Relaxed structures from a DFT study of Ni on Ga's site at the Ga core of the 90° Shockley partial in GaP (F-43m)

They can include metastable forms and reference structures, such as a clean host or a free molecule. Learned potentials proposed many of the starting structures, and made any amorphous part.

The defect in the dipole's cell (Ga287NiP288, charge +3), relaxed in r2SCAN:
576
Lattice="18.8726 -18.9398 0.0166 21.1277 18.9398 -0.0294 0 0 15.4207" pbc="T T T"
P 10.559 -9.874 0.015
P 17.276 -9.852 0.007
P 23.928 -9.84 0.003
Ga 19.505 -9.066 0.005
Ga 26.141 -9.064 0.002
P 19.54 -6.703 0.007
P 26.16 -6.713 0.007
Ga 28.377 -5.954 0.023
Ga 15.088 -5.89 0.006
Ga 21.769 -5.913 0.004
P 28.439 -3.59 0.015
P 15.192 -3.52 0.011
P 21.886 -3.549 0.002
Ga 17.469 -2.75 0.008
Ga 24.117 -2.755 -0.005
P 17.746 -0.399 0.019
Ga 20.005 0.402 0
Ga 7.753 0.466 0.016
P 13.711 2.73 0.017
P 34.088 2.711 -0.003
P 20.311 2.753 -0.001
Ga 22.56 3.555 -0.006
P 16.04 5.907 0.006
P 22.675 5.915 -0.003
P 29.43 5.853 0.028
Ga 18.257 6.695 -0.003
Ga 24.918 6.692 -0.001
Ga 31.677 6.671 -0.006
P 11.678 9.074 -0.006
P 18.287 9.055 0.001
P 24.956 9.062 -0.007
Ga 13.889 9.83 0.028
Ga 27.194 9.846 0.002
Ga 20.5 9.852 -0.009
P 20.465 12.217 -0.016
P 27.175 12.224 -0.016
Ga 16.057 12.951 -0.009
Ga 22.679 13.004 -0.022
Ni 13.397 0.525 0.131
Ga 29.413 3.464 0.083
P 13.858 12.171 0.068
Ga 30.662 -2.89 0.222
P 31.267 -0.598 0.744
Ga 11.339 0.726 1.442
P 33.336 -0.6 1.633
P 11.729 -3.446 1.837
P 10.601 2.914 1.844
P 16.337 -16.171 1.924
Ga 18.55 -15.366 1.926
P 18.434 -13.011 1.929
P 25.054 -12.976 1.919
Ga 13.913 -12.259 1.934
Ga 20.646 -12.217 1.927
P 13.909 -9.871 1.931
P 20.615 -9.86 1.929
P 27.226 -9.854 1.929
Ga 9.435 -9.064 1.944
Ga 16.151 -9.067 1.935
Ga 22.826 -9.065 1.93
Ga 29.446 -9.125 1.934
P 29.434 -6.796 1.938
P 9.444 -6.665 1.93
P 16.187 -6.69 1.939
P 22.856 -6.71 1.929
Ga 18.437 -5.912 1.934
Ga 25.071 -5.933 1.929
Ga 11.693 -5.847 1.893
P 4.82 -3.562 1.93
P 25.162 -3.574 1.922
P 18.552 -3.547 1.939
Ga 33.755 -2.921 1.928
Ga 7.056 -2.781 1.944
Ga 20.804 -2.752 1.925
Ga 27.377 -2.822 1.935
Ga 14.047 -2.691 1.903
P 27.699 -0.464 1.864
P 6.69 -0.407 1.911
P 21.105 -0.398 1.906
P 14.287 -0.319 1.927
Ga 4.383 0.414 1.902
Ga 16.621 0.411 1.916
Ga 23.381 0.403 1.857
Ga 37.773 0.411 1.876
P 4.091 2.769 1.908
P 16.982 2.754 1.921
P 23.681 2.752 1.909
Ga 32.841 3.426 1.925
Ga 19.219 3.546 1.92
Ga 25.967 3.512 1.915
Ga 6.251 3.628 1.872
Ga 12.776 3.726 1.899
P 32.795 5.829 1.913
P 19.341 5.906 1.925
P 26.047 5.885 1.92
P 12.782 6.036 1.933
Ga 15.001 6.739 1.934
Ga 21.568 6.703 1.922
Ga 8.379 6.754 1.894
P 28.33 9.046 1.931
P 21.607 9.068 1.92
Ga 17.199 9.852 1.93
Ga 23.834 9.853 1.918
P 17.157 12.204 1.927
P 23.807 12.222 1.909
Ga 19.355 13.002 1.914
Ga 26.035 13.006 1.911
P 19.246 15.363 1.898
Ga 21.438 16.165 1.89
P 21.143 18.531 1.878
Ga 31.632 -6.048 2.04
Ga 28.305 6.654 1.959
P 14.995 9.074 1.95
P 30.49 2.649 2.062
P 31.59 -3.712 2.172
Ga 29.855 0.362 2.371
P 11.043 -0.323 3.647
P 36.615 -0.414 3.745
Ga 26.587 0.379 3.742
Ga 34.309 0.386 3.705
P 12.809 -6.646 3.84
P 21.882 -3.557 3.849
Ga 3.644 -2.786 3.849
Ga 24.109 -2.768 3.844
Ga 10.671 -2.69 3.808
P 3.336 -0.416 3.83
P 24.373 -0.411 3.816
Ga 1.088 0.407 3.823
Ga 20.002 0.404 3.837
P 34.06 2.734 3.83
P 13.719 2.795 3.846
P 20.314 2.754 3.841
P 7.334 2.905 3.84
Ga 22.568 3.548 3.836
Ga 36.307 3.551 3.816
Ga 9.552 3.653 3.791
P 22.681 5.913 3.843
P 9.477 5.986 3.821
Ga 24.926 6.695 3.844
Ga 31.677 6.658 3.85
P 24.967 9.071 3.842
Ga 20.499 9.851 3.849
P 20.463 12.214 3.841
P 27.206 12.257 3.837
Ga 22.675 13 3.835
P 22.564 15.365 3.821
Ga 18.133 16.169 3.817
P 19.665 -16.175 3.853
Ga 21.858 -15.365 3.853
P 15.073 -13.026 3.856
P 21.751 -13.015 3.856
Ga 17.303 -12.226 3.855
Ga 23.946 -12.215 3.854
P 10.558 -9.884 3.867
P 17.277 -9.862 3.856
P 23.912 -9.87 3.857
Ga 19.506 -9.073 3.856
Ga 26.118 -9.099 3.854
Ga 12.791 -9.045 3.854
P 26.118 -6.765 3.857
P 19.543 -6.711 3.856
Ga 28.338 -6.082 3.864
Ga 15.07 -5.867 3.858
Ga 21.769 -5.917 3.854
Ga 8.322 -5.849 3.861
P 28.328 -3.765 3.85
P 34.848 -3.618 3.871
P 15.146 -3.482 3.863
P 8.328 -3.428 3.853
Ga 17.442 -2.738 3.857
P 17.7 -0.383 3.864
Ga 7.29 0.617 3.864
P 27.066 2.707 3.867
Ga 15.952 3.556 3.86
P 29.423 5.846 3.913
P 16.043 5.915 3.865
Ga 18.261 6.697 3.855
Ga 11.683 6.763 3.859
P 11.667 9.091 3.862
P 18.288 9.054 3.854
Ga 13.894 9.812 3.886
Ga 27.208 9.865 3.852
P 13.873 12.146 3.925
Ga 16.056 12.965 3.861
Ga 13.424 0.433 3.963
Ga 29.397 3.458 3.98
Ga 30.444 -2.918 4.101
P 29.872 -0.613 4.643
P 27.794 -0.606 5.509
Ga 10.476 0.656 5.628
P 33.43 -0.465 5.682
Ga 37.74 0.403 5.686
P 19.244 15.372 5.749
Ga 21.439 16.172 5.747
P 21.139 18.537 5.712
P 16.314 -16.177 5.775
Ga 18.535 -15.375 5.779
P 18.424 -13.017 5.785
P 25.053 -12.97 5.79
Ga 13.949 -12.222 5.786
Ga 20.639 -12.225 5.785
P 20.607 -9.867 5.786
P 13.926 -9.847 5.778
P 27.227 -9.847 5.781
Ga 9.436 -9.065 5.795
Ga 16.164 -9.058 5.78
Ga 22.819 -9.074 5.783
Ga 29.442 -9.101 5.808
P 29.434 -6.77 5.812
P 9.445 -6.665 5.791
P 16.198 -6.688 5.774
P 22.844 -6.721 5.784
Ga 25.059 -5.956 5.784
Ga 11.698 -5.852 5.783
Ga 18.444 -5.91 5.779
P 4.812 -3.568 5.773
P 25.128 -3.606 5.781
P 18.56 -3.547 5.771
P 11.743 -3.446 5.784
Ga 27.339 -2.913 5.761
Ga 7.042 -2.782 5.761
Ga 20.809 -2.752 5.773
Ga 33.739 -2.829 5.784
Ga 14.066 -2.687 5.827
P 6.625 -0.41 5.802
P 21.095 -0.398 5.761
Ga 4.351 0.418 5.763
Ga 16.645 0.414 5.83
Ga 23.345 0.413 5.752
P 4.088 2.774 5.765
P 17.012 2.761 5.789
P 23.661 2.761 5.771
P 10.572 2.935 5.767
Ga 19.247 3.548 5.776
Ga 25.933 3.539 5.768
Ga 32.925 3.534 5.798
Ga 6.247 3.635 5.802
Ga 12.806 3.667 5.795
P 19.354 5.911 5.781
P 26.035 5.904 5.779
P 32.845 5.901 5.775
P 12.769 5.992 5.785
Ga 14.991 6.728 5.798
Ga 21.579 6.702 5.774
Ga 28.291 6.678 5.815
Ga 8.379 6.758 5.754
P 14.99 9.066 5.813
P 21.612 9.067 5.774
P 28.325 9.061 5.787
Ga 17.2 9.841 5.783
Ga 23.839 9.849 5.771
P 17.163 12.19 5.779
P 23.807 12.218 5.762
Ga 19.355 13.008 5.767
Ga 26.033 13 5.762
Ga 31.642 -6.036 5.865
P 31.609 -3.697 5.946
P 30.688 2.698 5.921
P 14.327 -0.325 5.973
Ga 31.288 0.405 6.223
P 9.799 -0.423 7.545
P 24.518 -0.406 7.62
P 36.759 -0.42 7.648
Ga 26.832 0.385 7.576
Ga 34.546 0.371 7.564
P 19.659 -16.175 7.705
Ga 21.853 -15.367 7.712
P 15.077 -13.016 7.716
P 21.757 -13.011 7.711
Ga 17.306 -12.218 7.715
Ga 23.947 -12.184 7.713
P 10.559 -9.876 7.726
P 17.276 -9.852 7.713
P 23.926 -9.838 7.711
Ga 12.799 -9.065 7.71
Ga 19.505 -9.066 7.713
Ga 26.138 -9.058 7.707
P 12.837 -6.681 7.693
P 19.54 -6.703 7.711
P 26.159 -6.709 7.713
Ga 28.377 -5.954 7.733
Ga 8.267 -5.921 7.72
Ga 15.096 -5.907 7.71
Ga 21.768 -5.911 7.71
P 28.438 -3.589 7.726
P 34.842 -3.64 7.699
P 8.19 -3.546 7.714
P 15.213 -3.542 7.706
P 21.885 -3.547 7.704
Ga 3.668 -2.774 7.71
Ga 10.431 -2.754 7.652
Ga 17.487 -2.757 7.709
Ga 24.116 -2.753 7.7
P 3.363 -0.405 7.719
P 17.795 -0.405 7.704
Ga 1.084 0.405 7.687
Ga 20.039 0.405 7.69
Ga 7.62 0.463 7.743
P 27.101 2.729 7.671
P 34.089 2.711 7.707
P 7.357 2.811 7.697
P 20.325 2.757 7.706
P 13.834 2.906 7.737
Ga 16.031 3.626 7.725
Ga 22.57 3.557 7.702
Ga 36.315 3.562 7.691
Ga 9.499 3.702 7.705
P 22.679 5.917 7.706
P 29.429 5.852 7.738
P 9.472 6.019 7.684
P 16.082 5.964 7.724
Ga 18.291 6.73 7.712
Ga 24.921 6.692 7.709
Ga 31.676 6.67 7.705
Ga 11.689 6.755 7.714
P 11.676 9.081 7.71
P 18.303 9.081 7.713
P 24.955 9.06 7.704
Ga 13.89 9.833 7.742
Ga 27.191 9.841 7.715
Ga 20.513 9.869 7.702
P 20.472 12.23 7.696
P 27.167 12.216 7.697
Ga 16.058 12.953 7.702
Ga 22.686 13.013 7.691
P 22.581 15.379 7.676
Ga 18.135 16.152 7.682
Ga 29.411 3.463 7.792
P 13.858 12.175 7.78
Ga 30.662 -2.89 7.932
Ga 13.396 0.615 7.98
P 31.266 -0.598 8.455
Ga 11.186 0.636 9.092
P 33.335 -0.599 9.343
P 11.777 -3.446 9.534
P 16.34 -16.17 9.636
Ga 18.553 -15.366 9.639
P 18.435 -13.009 9.64
P 25.051 -12.973 9.63
Ga 13.914 -12.26 9.645
Ga 20.647 -12.217 9.64
P 13.91 -9.872 9.642
P 20.614 -9.859 9.639
P 27.22 -9.833 9.635
Ga 16.153 -9.071 9.645
Ga 22.826 -9.063 9.641
Ga 29.445 -9.119 9.65
P 9.454 -6.656 9.642
P 16.192 -6.696 9.649
P 22.853 -6.707 9.638
Ga 18.441 -5.915 9.642
Ga 25.069 -5.93 9.638
Ga 11.712 -5.846 9.598
P 18.563 -3.551 9.644
P 25.158 -3.57 9.631
P 4.83 -3.547 9.646
Ga 33.756 -2.919 9.639
Ga 27.374 -2.82 9.645
Ga 14.13 -2.71 9.623
Ga 20.813 -2.75 9.633
P 27.692 -0.461 9.573
P 21.128 -0.397 9.609
Ga 23.395 0.404 9.563
Ga 37.783 0.413 9.588
P 4.084 2.767 9.622
P 17.044 2.764 9.648
P 23.687 2.755 9.62
P 10.578 2.871 9.572
Ga 32.84 3.426 9.636
Ga 25.971 3.515 9.626
Ga 6.239 3.627 9.602
Ga 19.263 3.56 9.642
Ga 12.744 3.716 9.632
P 32.795 5.829 9.624
P 19.362 5.919 9.639
P 26.05 5.888 9.631
Ga 21.583 6.714 9.636
Ga 8.366 6.781 9.603
P 28.334 9.05 9.643
P 21.616 9.077 9.632
Ga 17.201 9.856 9.642
Ga 23.842 9.862 9.63
P 17.159 12.207 9.639
P 23.815 12.231 9.622
Ga 19.357 13.006 9.625
Ga 26.042 13.02 9.626
P 19.25 15.366 9.609
Ga 21.443 16.169 9.604
P 21.158 18.535 9.592
Ga 9.44 -9.057 9.656
P 29.434 -6.791 9.65
Ga 7.06 -2.733 9.67
P 6.737 -0.36 9.74
P 14.609 -0.387 9.705
Ga 4.44 0.418 9.659
Ga 16.822 0.406 9.667
P 12.778 6.03 9.651
Ga 14.999 6.741 9.652
Ga 28.307 6.657 9.67
P 14.995 9.077 9.664
Ga 31.632 -6.045 9.752
P 30.489 2.649 9.771
P 31.59 -3.709 9.883
Ga 29.85 0.362 10.08
P 11.269 -0.365 11.276
Ga 34.309 0.387 11.414
Ga 10.721 -2.684 11.501
P 24.371 -0.409 11.533
P 36.615 -0.413 11.452
Ga 1.103 0.409 11.543
Ga 26.585 0.38 11.456
P 34.06 2.735 11.54
P 13.745 2.78 11.54
P 7.324 2.899 11.542
Ga 36.308 3.552 11.527
Ga 9.499 3.717 11.482
P 9.474 6.035 11.518
P 27.219 12.269 11.548
Ga 22.678 13.005 11.547
P 22.569 15.369 11.534
Ga 18.134 16.17 11.527
P 19.667 -16.173 11.567
Ga 21.862 -15.366 11.57
P 15.073 -13.024 11.567
P 21.753 -13.015 11.569
Ga 17.304 -12.225 11.566
Ga 23.948 -12.214 11.568
P 10.561 -9.881 11.578
P 17.277 -9.86 11.57
P 23.911 -9.868 11.568
Ga 19.506 -9.071 11.568
Ga 26.114 -9.092 11.566
Ga 12.794 -9.043 11.564
P 26.115 -6.759 11.568
P 19.542 -6.709 11.569
P 12.818 -6.647 11.551
Ga 28.336 -6.078 11.575
Ga 15.082 -5.878 11.578
Ga 21.768 -5.914 11.567
Ga 8.335 -5.823 11.571
P 28.326 -3.762 11.56
P 21.88 -3.554 11.564
P 34.849 -3.616 11.582
P 15.179 -3.504 11.589
P 8.354 -3.401 11.563
Ga 3.649 -2.776 11.564
Ga 24.108 -2.766 11.558
Ga 17.472 -2.743 11.572
P 3.353 -0.409 11.562
P 17.823 -0.397 11.612
Ga 13.547 0.411 11.628
Ga 20.077 0.402 11.569
P 27.067 2.709 11.579
P 20.338 2.758 11.567
Ga 15.963 3.558 11.568
Ga 22.583 3.554 11.554
P 29.425 5.848 11.624
P 16.049 5.915 11.575
P 22.691 5.919 11.558
Ga 18.265 6.7 11.565
Ga 24.933 6.702 11.557
Ga 31.678 6.66 11.561
Ga 11.687 6.769 11.576
P 11.672 9.097 11.576
P 18.291 9.057 11.565
P 24.974 9.078 11.554
Ga 13.895 9.818 11.599
Ga 20.502 9.855 11.56
Ga 27.215 9.876 11.562
P 13.875 12.15 11.637
P 20.465 12.217 11.553
Ga 16.057 12.967 11.573
Ga 7.686 0.6 11.695
Ga 29.397 3.459 11.691
Ga 30.442 -2.917 11.811
P 29.87 -0.612 12.353
Ga 10.16 0.65 13.023
P 27.793 -0.605 13.221
P 33.429 -0.465 13.39
Ga 37.734 0.403 13.394
P 10.524 2.908 13.403
P 21.128 18.535 13.416
P 16.314 -16.176 13.486
Ga 18.535 -15.374 13.49
P 18.424 -13.015 13.496
P 25.058 -12.973 13.502
Ga 13.948 -12.219 13.497
Ga 20.639 -12.223 13.495
P 20.607 -9.865 13.498
P 13.926 -9.844 13.491
P 27.226 -9.839 13.493
Ga 9.44 -9.058 13.505
Ga 16.165 -9.057 13.497
Ga 22.819 -9.073 13.495
Ga 29.442 -9.098 13.518
P 29.433 -6.767 13.522
P 9.456 -6.656 13.497
P 16.199 -6.688 13.498
P 22.843 -6.72 13.497
Ga 25.059 -5.957 13.498
Ga 18.445 -5.91 13.497
Ga 11.709 -5.838 13.491
P 4.826 -3.56 13.481
P 25.127 -3.606 13.494
P 18.562 -3.549 13.5
P 11.773 -3.438 13.489
Ga 27.338 -2.912 13.472
Ga 20.812 -2.752 13.495
Ga 33.738 -2.829 13.494
Ga 7.054 -2.746 13.473
Ga 14.094 -2.644 13.53
P 6.648 -0.389 13.547
P 21.114 -0.399 13.509
Ga 4.391 0.419 13.493
Ga 16.669 0.399 13.515
Ga 23.357 0.413 13.482
P 17.005 2.749 13.498
P 4.098 2.773 13.48
P 23.667 2.762 13.491
Ga 19.236 3.547 13.49
Ga 25.937 3.541 13.483
Ga 32.925 3.535 13.508
Ga 6.262 3.628 13.495
Ga 12.763 3.593 13.487
P 12.761 5.943 13.489
P 19.351 5.908 13.491
P 26.039 5.907 13.492
P 32.846 5.901 13.485
Ga 14.973 6.708 13.503
Ga 21.577 6.703 13.485
Ga 28.293 6.682 13.526
Ga 8.378 6.767 13.461
P 14.984 9.051 13.522
P 21.612 9.067 13.485
P 28.329 9.066 13.497
Ga 17.193 9.832 13.493
Ga 23.84 9.852 13.482
P 17.16 12.183 13.489
P 23.812 12.221 13.472
Ga 19.352 13.004 13.477
Ga 26.04 13.009 13.47
P 19.242 15.368 13.46
Ga 21.435 16.169 13.456
Ga 31.641 -6.034 13.575
P 30.688 2.699 13.631
P 31.608 -3.695 13.656
P 14.375 -0.284 13.681
Ga 31.287 0.406 13.932
P 10.029 -0.34 15.178
Ga 10.457 -2.706 15.343
P 24.525 -0.409 15.344
Ga 26.837 0.385 15.292
Ga 34.543 0.371 15.273
P 19.66 -16.174 15.416
Ga 21.857 -15.366 15.416
P 15.077 -13.015 15.427
P 21.758 -13.01 15.421
Ga 17.305 -12.218 15.427
Ga 23.95 -12.186 15.419
Ga 12.798 -9.058 15.422
P 12.831 -6.671 15.409
Ga 8.28 -5.907 15.422
P 34.84 -3.643 15.408
P 8.215 -3.526 15.411
Ga 3.663 -2.782 15.412
P 3.326 -0.416 15.406
P 36.754 -0.422 15.356
Ga 1.06 0.405 15.391
P 27.104 2.728 15.384
P 7.374 2.805 15.404
Ga 15.915 3.548 15.409
Ga 36.313 3.563 15.4
Ga 9.511 3.696 15.356
P 9.479 6.014 15.385
Ga 11.695 6.746 15.407
P 22.575 15.371 15.385
Ga 18.132 16.15 15.391
